Simulation summary

With PBE0-D3(BJ)/SMD//B3LYP-D4 with no outer waters, we obtain for the aqueous conversion of [Mn(C3H4N2)2(H2O)5]²⁺ (pentagonal bipyramidal, sextet, ligand bound by 2 ring N, protonated at ring N ×2) to [Mn(C3H4N2)2(H2O)4]²⁺ (octahedral, sextet, ligand bound by 2 ring N, protonated at ring N ×2) (balanced by liquid water; ligand, in any protonation state: pyrazole) (remark: not checked against measurements) a standard Gibbs energy change at 25 °C of -24.5 kJ/mol.